Computed values

BaCa2NP (P4/mmm, No. 123) by HSE06 hybrid DFT -> average volume per atom 24.5 Å³/atom
PbZn5S4Te2 (R3) by evGW0@r2SCAN -> strong-absorption edge at α = 10 × 10⁴ cm⁻¹ 3.772 eV, reflectance (589 nm) 19.86 %, n at 589 nm 2.608, optical extinction coefficient at a wavelength of 589 nm 0.000, n at 193 nm 2.350, optical extinction coefficient at a wavelength of 193 nm 1.888